Calculated properties

HISS gives a substitutional fluorine impurity (F_O) in low-density (5.24 g cm⁻³) amorphous InGaZnO4 (at an O site originally bonded to Ga at 1.82 Å, Ga at 1.89 Å, Zn at 2.03 Å) (remark: a learned potential made the glass; not checked against measurements; one site in one model) a reaction energy for filling the oxygen vacancy with ½F2 (charge state 0 → +1, Fermi level at the CBM, negative if favorable) of -5.25 eV and a reaction energy for filling the oxygen vacancy with ½F2 (charge state +2 → +1, Fermi level at the CBM, negative if favorable) of -5.14 eV.